HfTi3Zr4N2 (Fmmm, orthorhombic) / r2SCAN / lowest zone-centre optic mode frequency (negative when imaginary): 75.89 cm-1
Pb5CdSe6 (C2/m) / r2SCAN / harmonic mean of the directional hole effective masses: 0.467 m_0
CaZnO2 (P3121, trigonal) / PBEsol (remark: without LO-TO splitting) / maximum zone-center phonon frequency (no LO-TO splitting): 609 cm-1
BaPt3Si2 (P6/mmm) / HSEsol / calculated Eg: 0.00 eV
Au5Cu (P4/mmm, tetragonal) / optB88-vdW / electronic DOS in a window of about ±0.2 eV centered on the Fermi energy: 0.279 states/eV per atom
MgAl2SnO6 (R3, rhombohedral), +0.5% biaxial strain in the (0001) plane / HSE06 / calculated direct gap Eg,dir: 5.156 eV
Fr2TlInI6 (Fm-3m, cubic), on the lattice of Fr2TlInBr6 / r2SCAN / mean distance to the closest neighbouring atom: 3.098 Å / mean distance between the I site and its first-shell neighbors: 2.816 Å
GeSi3 (P-4m2, tetragonal), -1.5% biaxial strain in the (001) plane / GFN1-xTB (tight binding) / strain-induced change in total energy: 4.093 meV per atom / mean in-plane stress σ∥ (positive = tensile): -1.951 GPa